Calculated properties

formula	symmetry	system	method	remark	result
SrLaY2Co	P2/m	Zr substituting for La, 1 in 6	r2SCAN meta-GGA	-	energy of substitution 0.54 eV
BaSn₅Te₆(010) surface	C2/m	t_film = 6.8 Å	r2SCAN meta-GGA	-	nearest-neighbor distance averaged over all atoms 3.122 Å; film thickness (nucleus to nucleus) 4.591 Å; separation of the closest pair of atoms 3.091 Å
TiNb2Mo3	Amm2	-	r2SCAN+D3(BJ)	-	density of states within about 0.2 eV of the Fermi energy 0.942 states/eV per atom
Rb₂ReBr₆	Fm3̄m	-	DFT (PBEsol)	not the ground state	Poisson's ratio (Voigt–Reuss–Hill average) 0.274; polycrystalline longitudinal elastic wave velocity vl 2.149 km/s; transverse elastic wave velocity in the polycrystal 1.199 km/s; θD^el 125.7 K
La₂Pt₃Zn₂	P2₁/m	neutral V_La defect (12-fold site), 28 atoms per supercell	DFT (PBEsol)	-	density of states within about 0.4 eV of the Fermi energy 0.445 states/eV per atom
Pt₄SSe₆Te	P1	N_S defect, 1 out of 4	r2SCAN+rVV10	-	energy of substitution 3.70 eV
LiZrPtGa(110) surface	F4̄3m	t_film = 6.7 Å	WC	-	calculated Eg 0.00 eV
Ca2RhN2	I4/mmm	(001) surface, 12.2 Å film	optB88-vdW	-	surface energy γ 1.04 J/m2
SrGd₂Al₂O₇	I4/mmm	neutral V_O defect (site 2 of 3), 48 atoms per supercell	r2SCAN meta-GGA	-	M_tot per cell 56 μB; max. atomic spin moment ms 6.963 μB
Hf2S3Se	-	neutral Hf vacancy (next to 3 S and 3 Se) in a sheet, 36-atom cell, from the pure elements	HSE06 hybrid DFT	doubtful: it includes the strain energy of another functional's geometry	formation energy 8.70 eV
Ti₅Te₈	C2/m	-	optB88-vdW	-	density of states within about 0.4 eV of the Fermi energy 0.846 states/eV per atom
CaIrSn	-	(100) thin film, ≈11-Å-thick layer, indices in the ordered crystal's lattice basis	r2SCAN meta-GGA	-	calculated Eg 0.00 eV
Co₄PtNi	P6/mmm	-	DFT (PBEsol)	-	lowest q = 0 optical phonon frequency ν_opt (minus sign if imaginary) 54.32 1/cm
Cs₂GeCl₅Br(100) surface	I4mm	t_film = 3.7 Å	r2SCAN meta-GGA	-	surface energy γ 0.14 J/m2
KBa₂O₆I	R3̄	Ca_K defect, 1 out of 4	r2SCAN meta-GGA	-	cell parameter a 6.142 Å; lattice parameter c 14.75 Å; average of the 6 shortest interatomic distances from the doping site 2.353 Å; relative change in volume per atom -1.268 %
Hf₂GaN	R3̄m	Pb_Hf defect, 1 out of 14	HISS	-	density of states within about 0.4 eV of the Fermi energy 0.282 states/eV per atom